Calculated properties

pristine (001) facet of m-HfO2, surface Hf atom (bonded to 6 O, and to O of the adsorbate; 1.1 Å below the adsorbate-free surface's top heavy atom) beside reacted HCOOH (split into CHO2 (on Hf) and H (on O)), surface concentration Γ = 0.95 nm⁻²; PBEsol ΔSCF on r2SCAN+rVV10 geometries (remark: its lab check passed, but had no case like this; the surface is metastable, as it has a lower form; its calibration, in a metal, may not carry over; other products may be lower; less sure for a transition metal in a compound); Hf 4f7/2 binding energy (referenced to the vacuum level of the adsorbate-free surface, calibrated to one measured line): 22.07 eV